First-principles data

## (101)-oriented alpha-cristobalite SiO<sub>2</sub> with a silanol number of 4.9 OH/nm2 (all single silanols), reaction O-SiCl3* + H2 → O-SiHCl2* + HCl (co-reactant's ligand exchange; following O-H* + SiCl4 → O-SiCl3* + HCl; the grafted Si is bonded to one O of the surface), cell area 1.63 nm²
r2SCAN+rVV10 results
equilibrium length of the product's newly created Si-H bond: 1.47 Å